r2SCAN shifted to the HSE06 gap predicts that Mg$_3$MoN$_4$ (magnesium molybdenum nitride) [No. 12] has a refractive index at 589 nm (along b) of 2.50, a refractive index at 589 nm (at 36° from a) of 2.50 and a refractive index at 589 nm (at 36° from c) of 2.57. r2SCAN+rVV10 gives CsLiCuBr$_4$ (cesium lithium copper bromide) [No. 2] an electron mass (at 5° from the normal to the ac plane) of 4.3 m_e, an electron mass (at 9° from [101]) of 14 m_e and an electron mass (at 17° from a) of 18 m_e.